compound; space group; method; remark; energy difference ΔE with respect to the I4/mcm phase [meV per atom]
cubic strontium hafnate; -; SevenNet-l3i5 (machine-learned potential); -; 25.90
hexagonal lanthanum aluminate; P6_3/mmc; r2SCAN; -; 297.2
orthorhombic SrTaNO2; Pmc2_1; PBE; doubtful: it includes the strain energy of another functional's geometry; -45.97